DFT results

N hopping along O-Si⁴⁺-O at a Si(001)/SiO2 interface, model B (around 11: Si-O-Si 138° and 134°) was studied in PET-MAD (a learned potential), where its reaction energy ΔE for the diffusion step equals 0.459 eV and its E$_{m}$ equals 1.86 eV.

Within PET-MAD (a learned potential), B hopping along Si²⁺-N(for O)-Si⁴⁺ at a Si(001)/SiO2 interface, model B (across 20: Si-O-Si 149°) is found to have a reaction energy ΔE for the diffusion step of 0.722 eV and an E$_{m}$ of 1.38 eV.

Within PET-MAD (a learned potential), carbon moving from the NH-substituted O site past Si⁴⁺ to O at the interface between Si(001) and SiO$_{2}$ (model A, Si–O–Si angles of 134° and 125° around site 8) is found to have a reaction energy ΔE for the diffusion step of 0.716 eV and an E$_{m}$ of 2.66 eV.

the C-doped Cu Σ9(114) grain boundary (interstitial positions 1 and 2 both occupied) was studied in r²SCAN, where its energy of segregation per defect equals -0.15 eV, its grain boundary energy equals 0.555 J/m^2 and its excess free volume equals 0.572 Å.